Q: What does DFT (r2SCAN) give for Sr3Ir2O7 (Ccce) (+2% uniaxial strain along [100])?
A: The strain energy per atom is 1.866 meV/atom and the tension-positive uniaxial stress is 2.362 GPa.

Task: estimate the Stillinger-Weber (force field) result for CdHgSe2 (cadmium mercury selenide) (No. 156) ([1-100] axis strained by +1.5%, remaining dimensions unchanged).
Answer: strain energy per atom 1.664 meV/atom and tension-positive uniaxial stress 1.269 GPa

Task: estimate the Stillinger-Weber (force field) result for a free-standing 2D crystal of MoSTe (uniaxial strain of -2% parallel to the shortest primitive vector).
Answer: strain energy per atom 3.165 meV/atom and uniaxial stress (tension positive) -1.568 N/m

Task: estimate the DFT (r2SCAN) result for NbP (I41md) (+2.25% biaxial strain in the (001) plane).
Answer: strain energy per atom 17.71 meV/atom and mean in-plane stress (negative in compression) 7.806 GPa

Task: estimate the MACE-MPA-0 (machine-learned potential) result for Nb2W5 intermetallic (No. 12) (-1% strain applied along the [100] axis).
Answer: strain energy per atom 1.493 meV/atom and tension-positive uniaxial stress -2.906 GPa

Q: What does rev-vdW-DF2 give for h-BN (P63/mmc) (-0.75% uniaxial strain along [0001])?
A: The strain energy per atom is 0.138 meV/atom and the tension-positive uniaxial stress is -0.285 GPa.

Q: What does DFT-PBE give for α-sodium hydroxide (No. 63) (-1% strain applied along the [100] axis)?
A: The strain energy per atom is 0.240 meV/atom and the tension-positive uniaxial stress is -0.744 GPa.

Task: estimate the MACE-MPA-0 (machine-learned potential) result for AlAs2Ga2P (No. 156) (+1% (0001) biaxial strain, out-of-plane dimension fixed).
Answer: strain energy per atom 2.560 meV/atom and mean in-plane stress (negative in compression) 1.773 GPa

Q: What does PET-OMAD-S (machine-learned potential) give for RuCuAl4 (P4/mmm) (-1.5% biaxial strain in the (110) plane)?
A: The strain energy per atom is 4.169 meV/atom and the mean in-plane stress (negative in compression) is -2.917 GPa.

Task: estimate the DFT-PBEsol result for TaNbO5 (tantalum niobium oxide) (No. 11) (-4.5% (001) biaxial strain, out-of-plane dimension fixed).
Answer: strain energy per atom 94.97 meV/atom and mean in-plane stress (negative in compression) -26.49 GPa

Task: estimate the DFT (LDA) result for rutile SnO2 (P42/mnm) (-2% biaxial strain in the (110) plane).
Answer: strain energy per atom 16.44 meV/atom and mean in-plane stress (negative in compression) -11.73 GPa

Task: estimate the DFT-PBE result for Cs2CuInBr6 (I4/mmm) (+1.5% biaxial strain in the (110) plane, other dimensions held).
Answer: strain energy per atom 1.217 meV/atom and mean in-plane stress (negative in compression) 0.420 GPa